DFT (r2SCAN) predicts that Nb at the Cu(111)/TaN(0001) coincidence interface with Ta-terminated WC-type TaN (one solute atom per 0.66 nm², with TaN strained -0.6% and -0.6% to fit a 4:3 surface-cell match at 30° rotation) (remark: this method missed its lab check; an idealized interface, with no sites tried inside the TaN; the host has moments that may be an artifact; the conductor would break within itself first) has a Rice-Wang ΔW_sep per solute, solute retained on the cleaved TaN surface (< 0 embrittling) of 0.20 eV and a change in interfacial work of separation ΔW_sep per area, solute on the TaN side after fracture of 0.05 J/m^2. RPBE+D4 predicts that interstitial F at the coincidence interface of B20 CoSi(001) with two sheets of graphene (1 solute per 0.77 nm², 4:15 surface-cell coincidence, twist 15°, graphene strain 0.8% and -3%) (remark: the same calculation in r2SCAN missed its lab check; an idealized interface, with no sites tried inside the graphene; the interface was relaxed in a higher electronic state; the host has moments that may be an artifact) has a Rice-Wang ΔW_sep per solute, solute retained on the cleaved CoSi surface (< 0 embrittling) of -1.08 eV. DFT (r2SCAN) gives Ru substituting for W at the (103)[010] symmetric tilt grain boundary in C11b WSi2 (one solute atom per 1.00 nm²) (remark: not checked against measurements) a Rice-Wang ΔW_sep per solute, most favorable free-surface site on either side of the fracture (< 0 embrittling) of -1.67 eV, a ΔW_sep per unit area with the solute on its preferred fracture surface, at the most stable site of -0.27 J/m^2 and a surface binding energy of the solute with respect to a substitutional site in bulk WSi2, most stable site on either fracture surface, negative for binding of -2.06 eV. DFT (r2SCAN) predicts that In at the Σ13 (431)[-111] symmetric tilt grain boundary in fcc Cu (one solute atom per 0.98 nm²) (remark: only its sign was checked against measurements) has a solute-induced change in the work of separation per solute atom in the Rice-Wang model, solute staying where cleavage leaves it (negative = embrittling) of -0.31 eV and a segregation-induced change in ideal work of fracture per unit area, solute staying at its as-cleaved site of -0.05 J/m^2. DFT (r2SCAN) predicts that cobalt at the coincidence-lattice interface between the (111) face of Cu and the (0001) face of Ti (1 solute per 0.66 nm², 4:3 surface unit cell match, twist angle 30°, Ti strain -0.6% and -0.6%) (remark: this method missed its lab check; an idealized interface, with no sites tried inside the Ti; the conductor would break within itself first) has a solute-induced change in the work of separation per solute atom in the Rice-Wang model, solute on the Ti side after fracture (negative = embrittling) of 0.04 eV and a segregation-induced change in ideal work of fracture per unit area, solute ending up on the Ti fracture surface of 0.01 J/m^2. DFT (r2SCAN) gives substitution of Si by Cl at the coincidence interface formed by the Si-terminated (111) surface of CoSi2 and the Ta-terminated (0001) surface of WC-type TaN (one solute atom per 0.86 nm², with TaN strained -2.2% and -2.2% to fit a 7:12 surface-cell match at 10.9° rotation) (remark: this method missed its lab check; an idealized interface, with no sites tried inside the TaN; the conductor would break within itself first) a Rice-Wang ΔW_sep per solute, solute retained on the cleaved CoSi2 surface (< 0 embrittling) of -2.40 eV and a change in interfacial work of separation ΔW_sep per area, solute on the CoSi2 side after fracture of -0.45 J/m^2. DFT (PBEsol) predicts that Al substituting for Si at the coherent interface of C54 TiSi2(001) with O-terminated α-quartz SiO2(0001) (one solute atom per 0.59 nm², matched at 1:1 surface cells, rotated by 0.1°, SiO2 strained by -2.9% and -3.4%, with a the shortest axis and c the longest) (remark: the same calculation in r2SCAN missed its lab check; an idealized interface, with no sites tried inside the SiO2; the conductor would break within itself first; the fracture surfaces are metastable; the bare oxygen-rich face may have a lower form) has a Rice-Wang ΔW_sep per solute, solute retained on the cleaved TiSi2 surface (< 0 embrittling) of 1.17 eV. DFT (PBEsol) predicts that zinc at the coincidence-lattice interface between Cu(111) and the N-terminated (000-1) face of wurtzite-structure AlN (one solute atom per 0.72 nm², with AlN strained -2.2% and -2.2% to fit a 13:9 surface-cell match at 13.9° rotation) (remark: the same calculation in r2SCAN missed its lab check; an idealized interface, with no sites tried inside the AlN; the cell's two interfaces act on each other across the thin layer; the conductor would break within itself first; the fracture surfaces are metastable) has a solute-induced change in the work of separation per solute atom in the Rice-Wang model, solute on the Cu side after fracture (negative = embrittling) of 0.13 eV.